DFT results

At the harmonic transition-state theory on RPBE//rev-vdW-DF2 level, the reaction Al(CH3CH(CH2)CH3)2(Me-amd)* → Al(CH3CH(CH2)CH3)(Me-amd)* + CH3CH(CH2)CH3* on Al/Cu-terminated θ-CuAl2(101) (Me-amd: N,N'-dimethylacetamidinate) shows a base-10 logarithm of the per-site reverse rate constant in s⁻¹ at 300 °C and unit coverages of 3.1 and a log10 of the reactive sticking probability at 300 °C of -13.8. According to LDA, monolayer AgGaP<sub>2</sub>Se<sub>6</sub> with a CuInP<sub>2</sub>S<sub>6</sub>-type structure (nonpolar reference, fully relaxed) (remark: not checked against measurements; it has no polar well) has an E − E<sub>polar</sub> of 0.0 meV per 10-atom cell. At the r2SCAN+rVV10 with HSE06 band edges level, Mo<sub>i</sub> in Ge4 S3 Se1 (P-1) (alloy with an ordered atomic arrangement) (remark: a lower state may be missing) shows a ZPL energy for hole capture by the +1 charge state of 0.95 eV. At the r2SCAN+rVV10 level, the band of the torsion of OH bonded to Si (mixed with the rock of CH3 bonded to N; one mode per cell) at the reacting site after the step Hf-O-H* + Zr(NMe2)4 → Hf-O-Zr(NMe2)3* + HNMe2 (earlier: HfCl4 binds at O-H and loses Cl as HCl, then H2O replaces the grafted group's Cl with OH, releasing HCl (three times)) on α-cristobalite SiO<sub>2</sub>(101) surface with 4.9 single silanol groups per nm² (supercell cross-section 1.6 nm²) (remark: the product may have lower forms) shows a proportion of the band due to the named motion of 53 %. At the HISS level, one N atom replacing one O atom in amorphous Ga-Zn oxide (Ga:Zn atomic ratio 2:1) (O site with bonds to Ga (1.80, 1.84 Å) and Zn (2.13 Å) before defect formation, ε<sub>F</sub> at the CBM, μ = ½E(N<sub>2</sub>) and ½E(O<sub>2</sub>)) (remark: a learned potential made the glass; not checked against measurements, and a related check on crystals missed; a single hole may be bound too weakly; one site in one model; includes a lasting rearrangement of the glass) shows an E^f (q = 0) of 4.33 eV. At the r²SCAN level, Zn_i in amorphous GeO<sub>2</sub> (charge state +1, ground-state site in each structural model, averaged over models) (remark: a learned potential made the glass; charge or spin leaves the guest in some cells) shows a net Bader charge of Zn of 1.37 e and a total magnetization of 1 μB. At the HSE06 on r2SCAN geometries level, silicon-doped GaAlAs<sub>2</sub> (P-4m2) with [Si_Al] = 1.4×10²¹ cm⁻³ (12.5% of that sublattice) (ordered alloy, periodically repeated neutral dopants, lattice constants fixed at the undoped r2SCAN values, no SOC) (remark: not checked against measurements) shows a ratio of doped to pristine band group velocity at the Fermi level, with supercell folding corrected for of 0.98, a Bloch spectral weight of the unfolded band at the Fermi level E<sub>F</sub> of 88 %, a contribution of silicon orbitals to the band on the Fermi surface (FS) of 5.9 % and a projection of the pristine host band onto the atom the dopant replaces, at the Fermi surface of 1.4 %. At the BEEF-vdW + harmonic transition-state theory on rescaled rev-vdW-DF2 geometries and vibrations level, outdiffusion of atomic hydrogen at the silicon/titanium-terminated Ti<sub>5</sub>Si<sub>3</sub>(0001) surface (areal density 2.1 H atoms/nm², from the strongest binding site no more than 2.15 Å below the surface to the strongest one on it, ignoring tunnelling) (remark: not checked against measurements) shows a decadic logarithm of the 200 °C rate coefficient in s⁻¹ of 12.6, a decadic logarithm of the 300 °C rate coefficient in s⁻¹ of 12.7 and a decadic logarithm of the 400 °C rate coefficient in s⁻¹ of 12.8. According to r²SCAN, TaSi<sub>2</sub> (tantalum disilicide) (P6<sub>2</sub>22) (C40 structure, (0001)[-12-10] shear, all other stress components relaxed) has an elastic strain energy per atom at a shear strain of 1.4% of 1.3 meV/atom, an elastic strain energy per atom at a shear strain of 3.5% of 8.3 meV/atom, an elastic strain energy per atom at a shear strain of 7% of 32.7 meV/atom, an elastic strain energy per atom at a shear strain of 10.5% of 72.5 meV/atom, an elastic strain energy per atom at a shear strain of 14% of 125.6 meV/atom and an elastic strain energy per atom at a shear strain of 17.5% of 188.9 meV/atom. According to r2SCAN+rVV10 with HSE06 band edges, Ta<sub>i</sub> in Al2 As1 Sb1 (P-4m2) (alloy with an ordered atomic arrangement) (remark: a lower state may be missing) has a highest thermodynamically stable charge state of 2 e and a lower limit of the stable charge states of 0.00 e. According to HSE06, In<sub>Bi</sub> in Bi1 Sb1 Te3 (P2/m) (alloy with an ordered atomic arrangement) (remark: this charge state isn't settled) has a shortest In–Te bond length, q = -2 of 3.12 Å and an off-center displacement of In (charge state -2) of 0.04 Å. At the RPBE on r2SCAN geometries level, Be migration by the vacancy mechanism in Al3Sc (Pm-3m) (on Al's site, paired with a vacancy of Al) (remark: not checked against measurements; activation energies built on it missed their lab check) shows a migration energy for three-dimensional diffusion of 0.97 eV and a peak energy of the highest impurity–vacancy exchange step, measured from the most strongly bound impurity–vacancy pair of 0.91 eV. At the LAK on r2SCAN geometries level, an In atom (bonded to 5 O; 3.01 Å from the defect) at interstitial H (charge -1; as a hydroxyl; nearest metals Ga at 2.6 Å, Ga at 2.6 Å, Ga at 2.8 Å, Ga at 2.8 Å and In at 3.0 Å) in amorphous InGaO_x (In/Ga = 1/5) (remark: such values missed their lab check, which had only other elements; a learned potential made the glass; the structure isn't a minimum in HSE06; metals trap two of the electrons, and in HSE06 such forms are almost never as stable as charge +1; includes a lasting rearrangement of the glass; the sign means little, as η is near 1) shows a ¹¹⁵In nuclear quadrupole coupling constant (C_Q) of -71 MHz. According to r²SCAN, Al3 Pd2 (P-3m1) (D5₁₃, shear plane (0001), shear direction [-12-10], other five stress components held at zero) (remark: the indices depend on the axes' setting, which may be turned 180° about c from the usual one) has a bond length d of the most stretched Al–Al pair at a shear strain of 17.5% of 3.350 Å, a bond length d of the most stretched Al–Al pair at a shear strain of 18.4% of 3.416 Å, a bond length d of the most stretched Al–Al pair at a shear strain of 18.8% of 3.453 Å, a bond length d of the most stretched Al–Al pair at a shear strain of 19.2% of 3.511 Å and a bond length d of the most stretched Al–Al pair at a shear strain of 21% of 4.044 Å. At the ωB97M-V/SMD//B3LYP-D4 with 12 explicit outer waters level, aqueous [Cu(C3H4N2)3]⁺ (trigonal planar, singlet, ligand bound by 3 ring N, protonated at ring N ×3; ligand, in any protonation state: imidazole) shows a total outer-water charge (IAO) of 0.14 e. According to r²SCAN, an O atom (bonded to 3 In and 1 Ga; 3.49 Å from the defect) at interstitial H (charge +1; as a hydroxyl; nearest metals Ga at 2.4 Å, In at 2.6 Å, In at 2.7 Å, In at 2.9 Å and Ga at 3.1 Å) in amorphous InGaO_x (In/Ga = 1/2) (remark: not checked against measurements; a learned potential made the glass; without the cell's charged background, about 0.2 eV higher per unit of positive charge; with the core hole its sign may differ) has an initial-state O 1s core-level binding energy shift relative to the O average in the defect-free film of 0.34 eV and an O 1s binding energy shift without final-state effects, relative to the same atom in the absence of the defect of 0.29 eV.